Calculated properties

| Compound | Space group | Case | Method | Result |
|---|---|---|---|---|
| tetragonal CdHg2SnTe4 | I-4 | - | r2SCAN+D3(BJ)-ATM | hole eff. mass (directional harmonic avg.) 0.645 m_e |
| hexagonal LuNaO2 | P63/mmc | uniaxial [1-100] strain of +2% | r²SCAN | lowest ω_opt(Γ) (< 0 if imaginary) 29.47 cm⁻¹; mean high-frequency relative permittivity 3.417; n∞ (orientational average) 1.849 |
| Sn2Pb2S2TeSe | Pm | -1.2% uniaxial strain along [100] | r2SCAN+rVV10 | unit-cell edge length a 4.588 Å; b 4.215 Å; lattice parameter c 11.75 Å; ρ 6.742 g/cm³; average nearest-neighbor distance ⟨dNN⟩ 2.760 Å; smallest first-neighbour distance of lead 2.860 Å |
| orthorhombic AuSiTiZn | Pmmm | - | PBEsol | lowest ω_opt(Γ) (< 0 if imaginary) 85.27 cm⁻¹ |